Compound	Case	Method	Highest Hirshfeld spin population on one Cl atom	Hirshfeld spin population on the diisopropylamido ligand
gaseous MoCl5(NiPr2)⁻	doublet, anion of: pentachloro(diisopropylamido)molybdenum	ωB97X-D3(BJ)	0.07	-0.19